First-principles data

compound & symmetry & case & theory & result \\
\hline
orthorhombic zirconium tetrafluoride (ZrF4) & Ccce & freestanding sheet, thickness of 3 layers & rVV10 & calculated smallest direct gap 5.467 eV \\
TiW & R3 & Ta substituting for W (12-fold site), 1 in 16 & vdW-DF2 & density of states within about 0.4 eV of the Fermi level 1.135 states/eV per atom \\